First-principles data

Crystal & Symmetry & Case & Functional & Remark & Result \\
\hline
Re & P63/mmc & free-standing 0.56 nm diameter [10-10] nanowire, 8 atoms per repeat & r2SCAN & this method missed its lab check on elements' work functions & electron work function 3.90 eV \\
Si(001) with an overlayer of Al$_{2}$O$_{3}$ & - & Si atom (bonded to 4 Si at 2.35 to 2.37 Å; 4.1 Å from the defect's centre; 8.6 Å into the Si from the interface) at interstitial H (charge +1; 7.8 Å into the Si from the interface) in a stack & r²SCAN ΔSCF on HSE06 geometries & atoms' shifts narrowly missed their lab check; one small model of the interface; the frozen core made Si's shifts 12% too large in test molecules & ΔE$_{B}$(Si 2p) referenced to the mean E$_{B}$ inside the Si without the defect 0.40 eV \\
V_O–NH complex near the m-HfO$_{2}$(001)/a-SiO$_{2}$ interface & - & distance to interface 1 = 0.7 Å, in m-HfO$_{2}$ & HISS & one site in one model; the passivant doesn't stay bonded at the defect; not checked against measurements & binding energy (positive if bound) relative to a free NH radical (Fermi level at the CBM of monoclinic HfO2) 8.04 eV \\
amorphous oxide of In and Zn in the atomic ratio 5:1 & - & O atom (neighbours In at 2.07 Å (which has 5 O), In at 2.10 Å (6 O), In at 2.17 Å (6 O), In at 2.38 Å (6 O)), defect-free, melt-quenched sample 4, broadened by 1 eV, energy scale aligned to the experimental peak of ZnO & LAK with a full core hole on r²SCAN geometries & such values missed their lab check; a learned potential made the glass & rising-edge energy at 0.25 Mb in the O K-edge absorption spectrum 531.58 eV; E$_{centroid}$ (O K-edge XAS, 528–548 eV) 538.48 eV; location of the 1st of 3 maxima in the O K-edge absorption cross-section 533.2 eV; photon energy of O K-edge absorption peak 2 of 3 535.7 eV; position of the 3rd of 3 oxygen K-edge X-ray absorption peaks 539.5 eV \\
decomposition of surface-bound CH$_{2}$CCH$_{2}$O to surface-bound CH$_{2}$CCH$_{2}$ and oxygen adatom on Co(0001) & - & - & harmonic transition-state theory on r²SCAN+rVV10//rev-vdW-DF2 & the same calculation in rev-vdW-DF2 missed its lab check on barriers; the program warned about an electronic state & log10 of the backward rate constant in site⁻¹ s⁻¹ at 300 °C and unit coverages 5.4 \\
amorphous In-Ga-Zn oxide (In:Ga:Zn = 1:1:2) & - & O atom (bonded to 1 In and 3 Zn; 2.81 Å from the defect) at an O vacancy with one H 4.8 Å away (charge -1; as H on metal; the missing O was bonded to 1 In and 2 Zn; the metals nearest to the vacant site are In at 1.4 Å, Zn at 2.0 Å, Zn at 2.5 Å, Zn at 3.1 Å and Zn at 3.3 Å) & LAK on r²SCAN geometries & such values missed their lab check; a learned potential made the glass; metals trap two of the electrons, and in HSE06 such forms are almost never as stable as charge +1; the sign means little, as η is near 1 & ¹⁷O quadrupolar coupling constant C_Q 1.43 MHz \\
PtF6 adsorbed on Si-terminated PtSi(011) (axes b < a < c) precovered with 17.7 Pt per nm² & - & 1.58 nm² cell & RPBE//rev-vdW-DF2 & the same calculation in rev-vdW-DF2 missed its lab check on clean surfaces; an adsorbed state may be short-lived; it may split as it lands & ΔE$_{ads}$ relative to the clean surface (positive = weaker adsorption) 2.83 eV \\
one Rh atom inserted into a silicon-rich a-SiN:H network containing 13% hydrogen & - & charge state q = 0, arithmetic mean over cells & r2SCAN & the glass is a bond-switching model & N↑ − N↓ at the saddle point of migration 1 μB; closest-atom distance from Rh in the transition-state configuration for migration 1.88 Å; transition-state strain energy of the glass matrix for migration 0.94 eV \\
amorphous HfO$_{2}$/amorphous InGa$_{3}$Zn$_{2}$O$_{8}$ heterostructure & - & O atom (bonded to 1 H at 1.00 Å, 1 Ga at 1.88 Å and 1 In at 2.12 Å; bonded to the added H; 2.5 Å into the amorphous InGa3Zn2O8 from the interface) at a Ga vacancy with added 2 H (charge -1; 2.9 Å into the amorphous InGa3Zn2O8 from the interface) in a stack & HSE06 & one small model of the interface; includes a wider rearrangement of the stack & q_O (IAO, ground state) -0.79 e \\
methylated silica glass (SiCOH) with three Si atoms per methyl group (simulation cell Si$_{30}$C$_{10}$O$_{55}$H$_{30}$) & - & reaction Si-CH3 + CH3OH → Si-OCH3 + CH4 of one molecule with one Si-CH3 bond, in the product state for a single 1.84 Å bond selected for its low transition-state energy, attacked Si coordinated by 3 O and 1 C, leaving C by 3 H and 1 Si at 110°, 111° and 112° to that bond & r²SCAN+rVV10 & the glass is a bond-switching model & Bader charge on the attacked Si atom 3.25 e; QTAIM charge of the molecule's O atom -1.39 e \\
cubic Y$_{2}$O$_{3}$ & - & (Al$_{Y}$–O$_{i}$) defect complex, charge +2, on the Y site with 6 O at 2.25 to 2.33 Å, atom: Al with 5 O at 1.83 to 1.95 Å, part of the defect & PBEsol ΔSCF on r²SCAN geometries & such values missed their lab check, which had only other elements & Al 2p BE shift referenced to the aluminum-on-yttrium defect with charge 0 0.80 eV \\
amorphous oxide of In and Ga in the atomic ratio 3:1 & - & O atom (neighbours In at 2.11 Å (which has 6 O), In at 2.12 Å (6 O), In at 2.14 Å (6 O), In at 2.34 Å (6 O)), defect-free, melt-quenched sample 3, broadened by 1 eV, energy scale aligned to the experimental peak of ZnO & LAK with a full core hole on r²SCAN geometries & not checked against measurements; a learned potential made the glass & absolute height of the 1st of 2 peaks in the oxygen K-edge absorption spectrum 0.95 Mb; σ$_{peak}$ (O K-edge, 2nd of 2 peaks) 0.86 Mb \\